Calculations on BF7Pb2 [Cm] with r2SCAN+rVV10 yield a ΔH_f of -2.81 eV/atom.

With r2SCAN+rVV10, we obtain for BaLa4Pt4Au [Cmcm] a ΔH_f of -1.11 eV/atom.

With DFT (r2SCAN), we obtain for Sr4P6N12S [I-43m] a ΔH_f of -1.13 eV/atom.

Calculations on CrO5Ti [P-1] with r2SCAN+rVV10 yield a ΔH_f of -2.39 eV/atom.

Calculations on EuF6Fe [R-3] with DFT (r2SCAN) yield a ΔH_f of -3.24 eV/atom.

With DFT (r2SCAN), we obtain for YPS [Pnma] a ΔH_f of -1.79 eV/atom.

With DFT (r2SCAN), we obtain for As2NiTh [P4/nmm] a ΔH_f of -0.98 eV/atom.

With DFT (r2SCAN), we obtain for F6PdRb2 [Fm-3m] a ΔH_f of -2.34 eV/atom.